First-principles data

Compound & System & Method & Remark & Result \\
\hline
an O vacancy with added 2 Cl near the interface of amorphous SiO2 on amorphous InGaZnO4 (model 2) & 0.5 Å into the amorphous InGaZnO4 from interface 1 & r2SCAN & one site in one model; includes a wider rearrangement of the stack; a lower structure may be missing; not checked against measurements & total energy gain from adding 2 free Cl atoms, with the Fermi level at the top of the valence band of amorphous InGaZnO$_{4}$ 3.52 eV; E$_{b}$ relative to 2 free Cl atoms (positive if bound), E$_{F}$ at midgap of a-InGaZnO$_{4}$ 5.03 eV; energy released on binding 2 free Cl atoms, for E$_{F}$ = E$_{CBM}$ of amorphous InGaZnO$_{4}$ 6.54 eV \\
amorphous indium gallium zinc oxide with an atomic ratio of In:Ga:Zn = 5:1:3 & In atom (bonded to 5 O at 2.05 to 2.17 Å), no defects, quench #3 & r2SCAN & such values missed their lab check, which had only other elements; a learned potential made the glass & indium-115 quadrupolar coupling C_Q -177 MHz; electric field gradient asymmetry parameter 0.35 \\
reaction AlCpCl* → AlCl* + (Cp)* on Al-terminated RuAl(100) & - & r2SCAN+rVV10//rev-vdW-DF2 & this method puts whole depositions too far uphill & ΔE$_{rxn}$ (species adsorbed separately) 0.47 eV \\
Si(001)-2x1:H containing one P atom in the subsurface position right below the reaction site & reaction Si2H6(g) + H* → SiH3* + SiH4(g) (exchange with a surface group; the molecule's Si atom gives one of its own H atoms to the leaving group, and takes the surface's) at a surface Si atom, 2.36 nm² supercell & RPBE//r2SCAN+rVV10 & not checked against measurements & reactant adsorption energy (negative if bound) 0.40 eV; overall reaction energy, from separated reactants to separated products -0.04 eV; reaction energy from separated reactants to adsorbed products, before desorption 0.11 eV; energy cost of desorbing the gaseous product from the surface -0.15 eV \\